Simulation summary

We ran PBEsol+DMFT on the Pt5Ti(100) surface in Cmmm, orthorhombic (3.9 Å thick film) and found that its largest screened d-shell local moment in the paramagnetic phase is 0.000 μ_B, its maximum instantaneous local moment of a d shell is 1.523 μ_B and its QP mass enhancement is 1.009.